Computed values

Q: What does r²SCAN give for ScFe2SiC [Cmcm, no. 63]?
A: The formation energy is -0.42 eV/atom.

Task: estimate the RPA, on RPBE's structures result for a (100)-oriented Pd3Bi surface [Pmma, no. 51].
Answer: OH adsorption energy (RPA) 0.58 eV, RPA adsorption energy of O 1.57 eV and E_ads(O) − E_ads(OH) (RPA) 0.99 eV

Q: What does derived from HSE06, and from the study of doping limits (r2SCAN, against HSE06's band edges) give for AgZn2InTe4 [I-42m]?
A: The energy difference between the n-type and p-type doping limits is 0.85 eV.

Q: What does HSE06 give for double perovskite calcium orthotellurate?
A: The calculated direct gap E_g^dir is 5.82 eV, the calculated density is 4.40 g/cc and the energy relative to competing phases is 16 meV/atom.